Computed values

r2SCAN+rVV10 run on NH adsorbed on α-cristobalite SiO2(101) with 4.9 single silanols per nm², coverage 0.61 per nm², intact (remark: at best metastable, as a reacted form is lower in r2SCAN+rVV10) finished: sum of the net atomic Bader charges over the adsorbate = 0.01 e, vacuum-level change caused by the adsorbate = -0.14 eV, modulus of the adsorbate's Hirshfeld-projected spin magnetic moment = 1.92 μ_B
r2SCAN+rVV10 run on MoF6 adsorbed on the bare (0001) facet of Ru, 0.99 intact molecules per nm² (remark: at best metastable, as a reacted form is lower in r2SCAN+rVV10) finished: sum of the net atomic Bader charges over the adsorbate = -1.46 e, Δφ upon adsorption = 0.99 eV
r2SCAN+rVV10 run on acetone adsorbed on bare Si(100), with buckled dimers (p(2×2)), coverage 0.85 per nm², intact finished: sum of the net atomic Bader charges over the adsorbate = -1.37 e, vacuum-level change caused by the adsorbate = -0.29 eV
r2SCAN+rVV10 run on PhSH adsorbed on bare Mo(110), 0.89 intact molecules per nm² (remark: at best metastable, as a reacted form is lower in r2SCAN+rVV10) finished: sum of the net atomic Bader charges over the adsorbate = -1.35 e, Δφ upon adsorption = -0.92 eV
rev-vdW-DF2 run on CO adsorbed on Rh(111) with an O precoverage of 4.0 nm⁻², slab area 1.01 × 10⁻¹⁴ cm² per cell (remark: the search may have missed a lower arrangement of the layer) finished: Bader net charge Q_ads = -0.08 e, work function shift upon adsorption = 0.09 eV, harmonic ν_max of the adsorbate = 2013 cm-1
rev-vdW-DF2 run on AlH3(N(CH3)3) adsorbed on Ir(111) precovered with 11.6 Al per nm², slab area 1.03 × 10⁻¹⁴ cm² per cell (remark: the surface itself rearranges; an adsorbed state may be short-lived; the search may have missed a lower arrangement of the layer) finished: Bader net charge Q_ads = -0.86 e, work function shift upon adsorption = -1.54 eV, harmonic ν_max of the adsorbate = 3044 cm-1